PBEsol run on Ba₂InTe₄ in P2₁/m, no. 11, neutral Te-on-In antisite (Te_In), 28-atom cell, from the pure elements (remark: doubtful: the k-mesh, or the interpolation on it, may be too coarse) finished: E_f = 1.9 eV
MACE-MPA-0+D3(BJ) (machine-learned potential) run on Mg3Sn5O8 in Pm, neutral Sn-on-Mg antisite (site 2 of 3), 32-atom cell, from the pure elements finished: E_f = 3.3 eV
PET-OMat-S (machine-learned potential) run on CdZn₅S₅Te in P3m1, no. 156, neutral Zn vacancy (V_Zn) (site 1 of 5), 36-atom cell, from the pure elements finished: E_f = 3.3 eV
PBEsol run on Zr₂Ti₃NbN₆ in Pm, no. 6, neutral Zr vacancy (V_Zr) (site 2 of 2), 24-atom cell, from the pure elements finished: E_f = 3.5 eV
PET-OMAD-S (machine-learned potential) run on Pt₉Pd₂Au in P4/mmm, no. 123, neutral Pd-on-Pt antisite (Pd_Pt) (site 1 of 4), 24-atom cell, from the pure elements finished: E_f = -0.2 eV
r²SCAN run on CaLaPt₂Ni₆B₂ in P6/mmm, no. 191, neutral Ca-on-Pt antisite (Ca_Pt), 36-atom cell, from the pure elements finished: E_f = 0.9 eV
r2SCAN+D3(BJ) run on Hf₂ZrTiSe₈ in P1, no. 1, neutral Se vacancy (V_Se) (site 6 of 8), 24-atom cell, from the pure elements finished: E_f = 3.2 eV
HSE06 run on SrMg₂In₉ in P4/mmm, no. 123, neutral In-on-Mg antisite (In_Mg), 24-atom cell, from the pure elements (remark: doubtful: it includes the strain energy of another functional's geometry) finished: E_f = 0.3 eV